Computed values

We ran SevenNet-0 (machine-learned potential) on the Zr-Pd-Ni-In compound Zr2PdNi3In2 [P-4m2, tetragonal] (remark: doubtful: it relaxed to a cell whose proportions differ from the given one's by over 8%) and found that its formation energy is -0.5 eV atom⁻¹. We ran SevenNet-0 (machine-learned potential) on the Ta-Ni compound Ta4Ni [I4/m, tetragonal] (remark: doubtful: it relaxed to a cell whose proportions differ from the given one's by over 8%; without LO-TO splitting) and found that its highest Γ-point phonon frequency is 149 cm⁻¹.